Simulation summary

* Ta (P42/mnm), interstitial He, another low site, He next to 4 Ta, 1.83 Å from the nearest ideal Ta site: r2SCAN QTAIM atomic charge q(He) -0.20 e, volume of the He atom's Bader basin 4.3 Å3
* Ir(111) with a quarter monolayer of O adsorbed at fcc hollows in a (2×2) pattern, reacted MoOCl4 (split into Cl3MoO (on Ir and O) and Cl (on Ir)), adsorbate coverage of 0.98 per nm²: r²SCAN on r²SCAN+rVV10 geometries (remark: other products may be lower) work function (WF) of the surface with the adsorbed species 5.69 eV